Q: What does r2SCAN with HSE06 band edges + a polaron self-interaction correction give for C_{Zr} in ordered Hf0.5Zr0.5O2 (P21) (alloy with ordered site occupancies)?
A: The zero phonon line (electron capture at charge +1) is 4.72 eV, the relaxation energy (electron capture at charge +1) is 1.17 eV, the mean phonon energy (electron capture at charge +1) is 58 meV, the lower bound on the Huang Rhys factor (electron capture at charge +1) is 20.3, the classical barrier to nonradiative capture (electron capture at charge +1) is 2.69 eV and the emission width at 300 K (electron capture at charge +1) is 0.68 eV.

Task: estimate the rev-vdW-DF2//r2SCAN+rVV10 result for the reaction HCl(g) → HCl(surface, split or whole) on amorphous HfO2, initial OH coverage 6.7 nm⁻², adsorbed HCl amount 3.3 nm⁻² (surface area of 1.20 nm² per cell) (remark: not checked against measurements; a rebuilt layer, which a real surface needn't reach; one patch of a glass that a learned potential made).
Answer: mean reaction energy (from zero up to this coverage) -1.29 eV and mean reaction energy (from 1.7 per nm² up to this coverage) -1.21 eV

Q: What does RPBE//rev-vdW-DF2 give for SiHCl3* on Cu(111) (remark: the same calculation in rev-vdW-DF2 missed its lab check)?
A: The adsorption energy (negative if bound) is 0.33 eV and the formation energy (against HCl(g), SiH4(g) and H2(g)) is -1.81 eV.

Task: estimate the r²SCAN result for a Σ17 (410)/[001] symmetrical tilt boundary in FCC Rh.
Answer: radius of the largest interstitial hole, to the nearest nucleus 2.14 Å

Task: estimate the ωB97M-V//ωB97X-D3(BJ) result for the gas-phase dissociation SiMe2I → SiMe2 + I (remark: not checked against measurements).
Answer: bond dissociation energy at 0 K 2.16 eV

Q: What does r2SCAN+rVV10 give for a Hf atom (bonded to 3 N and 5 C, and to O of the surface) of intact adsorbed HfCp(NMe2)3 on dehydrated a-SiO2 (strained, exposed Si sites, 1.4 free OH nm⁻²) (adsorbate coverage of 0.69 per nm²) (remark: one small patch, and a learned potential made the glass; the surface is metastable, as it has a lower form; partly dissociated, with a bond stretched by over 18%)?
A: The shortest bond length Hf-N is 2.02 Å, the longest bond length Hf-N is 2.49 Å, the shortest bond length Hf-C is 2.48 Å, the longest bond length Hf-C is 2.59 Å, the bond length Hf-O (to the surface) is 2.04 Å and the height above the adsorbate-free surface's top heavy atom is 1.3 Å.

Task: estimate the rev-vdW-DF2//r2SCAN+rVV10 result for the reaction Si3H8(g) → SiH(SiH3)2* + H* (dissociative adsorption) at two neighbouring rebonded atoms at a step's foot (bare Si and bare Si) on clean Si(001)-2×1 with rebonded SB steps (4.73 nm² cell) (remark: not checked against measurements; a structure isn't fully relaxed; its electronic state is in doubt; other bonds change too; the steps were kept buckled, though a level form with spins is lower in some methods).
Answer: reaction energy (from the separated reactants to the product) -2.59 eV

Task: estimate the r2SCAN+rVV10 result for (La, Ta)-codoped t-ZrO2 (P42/nmc) with dopants on 6.25% and 6.25% of cation sites, respectively (fully relaxed Zr28La2Ta2O64 supercell, one special quasi-random structure).
Answer: density 6.385 g/cm³ and effective polar phonon frequency 208 cm-1